Q: What does r2SCAN meta-GGA give for LaNi2Ge (#51)?
A: The density of electronic states at εF is 0.80 per eV per atom.

Task: estimate the r2SCAN meta-GGA result for CrTiN (#129).
Answer: density of electronic states at εF 0.24 per eV per atom

Q: What does r2SCAN meta-GGA give for Mg5Pt4Sn (#123)?
A: The density of electronic states at εF is 0.22 per eV per atom.

Task: estimate the r2SCAN meta-GGA result for Sc5Si3 (I4/mcm).
Answer: density of electronic states at εF 0.89 per eV per atom